Calculated properties

crystal & system & functional & remark & result \\
\hline
F-covered monoclinic HfO2(-111), 18.3 F atoms/nm² & reaction Hf* + 4 F* + 2 HNMe2(g) → Hf vacancy + HfF2(NMe2)2(g) + 2 HF(g) at a top Hf atom (originally bonded to already come out onto the surface, 6.3 Å from its site, and has 6 F), 1.31 nm² supercell with the surface rebuilt & r2SCAN+rVV10 & this method missed its lab check on which materials etch; the surface has many rebuilt forms, and lower ones may exist; the surface is metastable, as it has a lower form & overall reaction energy, normalized per atom removed 5.11 eV \\
O-deficient site (V_O) with added N close to the a-HfO2/a-InGaZn4O7 interface & z = 0.2 Å into amorphous HfO2, with z = 0 at interface 1 & TASK & one site in one model; the glass itself may hold the carrier; includes a wider rearrangement of the stack; the same calculation in HSE06 missed its lab check & (+3/+2) charge transition level above the VBM of amorphous InGaZn4O7 0.30 eV; (+1/-1) charge transition level above the VBM of amorphous InGaZn4O7 0.92 eV \\